Simulation summary

1. HfZrTi₂N₄ in Pmmm, +1.6% biaxial strain in the (010) plane, other dimensions held: MACE-MPA-0 (machine-learned potential) lowest optical phonon frequency at Γ (imaginary shown as negative) 41.72 cm^-1
2. MgGeSSe in R3m: PET-MAD-S 1.6 (machine-learned potential) lowest optical phonon frequency at Γ (imaginary shown as negative) 57.39 cm^-1
3. La2InGaO6 in R3: MACE-MPA-0 (machine-learned potential) lowest optical phonon frequency at Γ (imaginary shown as negative) 113.2 cm^-1
4. germanium carbide (GeC) in P3m1, -1.5% biaxial strain in the (0001) plane: PBEsol lowest optical phonon frequency at Γ (imaginary shown as negative) 56.92 cm^-1, mean clamped-ion dielectric constant 7.932, n_avg (long-wavelength limit, mean over directions) 2.816, signed birefringence (nε − nω) 0.085